Calculated properties

With DFT-r2SCAN, we obtain for Nb4WMo3 in P4/mmm a CIELAB lightness L* of 79, a CIELAB red-green coordinate a* of 3, a b* (CIELAB color) of -2 and a CIELAB chroma C* of 3. Calculations on cubic Pd₇O₈ in Pm3̄, #200 with DFT-r2SCAN yield a CIELAB lightness L* of 75, a CIELAB red-green coordinate a* of -1, a b* (CIELAB color) of 8 and a CIELAB chroma C* of 8. With DFT-r2SCAN, we obtain for hexagonal KPt₆AgB₂ in P6/mmm, #191 a CIELAB lightness L* of 82, a CIELAB red-green coordinate a* of 1, a b* (CIELAB color) of 1 and a CIELAB chroma C* of 2. With DFT-r2SCAN, we obtain for Nb6GaAl in Pm-3 a CIELAB lightness L* of 81, a CIELAB red-green coordinate a* of 1, a b* (CIELAB color) of 4 and a CIELAB chroma C* of 4.